Simulation summary

RPBE on rescaled rev-vdW-DF2 geometries predicts that the C54-TiSi2(111) slab with one Sc atom substituted at the Ti site 4.7 Å below its Si-terminated surface (c > b > a cell setting) (remark: the same calculation in rev-vdW-DF2 missed its lab check on pure metals; the clean surface is partly reconstructed) has a substitution energy (Sc taken from solid Sc, Ti returned to solid Ti) of 0.72 eV.